[PET-OMAD-S (machine-learned potential)] PbSnHf2O6 in P4/mmm, at 3 GPa: volume = 13.6 Å³/atom
[PET-OMAD-S (machine-learned potential)] In2Al2Sb3As in R3m, on the lattice of Ga2Al2Sb3As (remark: without LO-TO splitting): highest zone-center phonon frequency = 382 cm-1
[PBE] TaHfWC3 in I4mm: density of states within about 0.2 eV of the Fermi level = 0.345 states/eV per atom, Drude plasma energy (mean over directions) = 5.913 eV, Drude plasma energy (in the basal plane) = 6.625 eV, Drude plasma energy (along c) = 4.134 eV, resistivity times mean free path, ρλ (mean over directions) = 9.862 10⁻¹⁶ Ω m², resistivity times mean free path, ρλ (in the basal plane) = 8.059 10⁻¹⁶ Ω m²
[LDA] Lu3In2P5 in C2/m: mean distance from the P site to its 6 nearest neighbours = 2.723 Å